First-principles data

one Ne atom on free-standing monolayer h-BN with a triangular nine-atom hole (six B and three N) whose 9 rim atoms each carry one H, at the transition state for passing through
functional: HSE06-D3(BJ) on r²SCAN+rVV10 geometries
calculated occupied–unoccupied gap at the Brillouin-zone centre (96-atom periodic sheet): 5.36 eV

free-standing pristine monolayer 1H-WSe2, in a periodic sheet of 81 atoms
functional: HSE06-D3(BJ) on r²SCAN+rVV10 geometries
calculated gap between the filled and empty levels at Γ: 2.03 eV

one Ar atom on free-standing monolayer h-BN with a triangular nine-atom hole (six B and three N) whose 9 rim atoms each carry one H, at the bottom of the physisorption potential well
functional: HSE06-D3(BJ) on r²SCAN+rVV10 geometries
calculated occupied–unoccupied gap at the Brillouin-zone centre (96-atom periodic sheet): 5.30 eV

one He atom on free-standing monolayer 1H-MoS2 with one Mo vacancy, at the bottom of the physisorption potential well
functional: HSE06-D3(BJ) on r²SCAN+rVV10 geometries
calculated occupied–unoccupied gap at the Brillouin-zone centre (80-atom periodic sheet): 0.90 eV

one H2S molecule on free-standing monolayer h-BN with a six-atom hole (one ring) whose 6 rim atoms each carry one H, at the transition state for passing through
functional: r²SCAN+rVV10
calculated occupied–unoccupied gap at the Brillouin-zone centre (72-atom periodic sheet): 4.74 eV

one S atom on free-standing monolayer h-BN with a single N vacancy, the relaxed defect's two sides differ, and one is called the upper, at the transition state for passing through
functional: r²SCAN+rVV10
calculated occupied–unoccupied gap at the Brillouin-zone centre (71-atom periodic sheet): 1.59 eV

one Cl atom on free-standing monolayer h-BN with a single B vacancy, where it lands
functional: r²SCAN+rVV10
calculated occupied–unoccupied gap at the Brillouin-zone centre (71-atom periodic sheet): 1.75 eV

one Ar atom on free-standing pristine monolayer InSe, translocation transition state
functional: HSE06-D3(BJ) on r²SCAN+rVV10 geometries
calculated occupied–unoccupied gap at the Brillouin-zone centre (64-atom periodic sheet): 2.25 eV

single F atom interacting with a perfect free-standing monolayer of 1H-WS₂, where the atom lands
functional: r²SCAN+rVV10
calculated occupied–unoccupied gap at the Brillouin-zone centre (81-atom periodic sheet): 0.85 eV

single He atom interacting with a perfect free-standing monolayer of 1H-WS₂, in its well within the opening
functional: HSE06-D3(BJ) on r²SCAN+rVV10 geometries
calculated occupied–unoccupied gap at the Brillouin-zone centre (81-atom periodic sheet): 1.35 eV

free-standing monolayer 1H-WS2 with two S vacancies, one in each face and as close as they can be, in a periodic sheet of 79 atoms
functional: HSE06-D3(BJ) on r²SCAN+rVV10 geometries
calculated gap between the filled and empty levels at Γ: 1.82 eV

one He atom on free-standing pristine monolayer InSe, in its well within the opening
functional: HSE06-D3(BJ) on r²SCAN+rVV10 geometries
calculated occupied–unoccupied gap at the Brillouin-zone centre (64-atom periodic sheet): 2.38 eV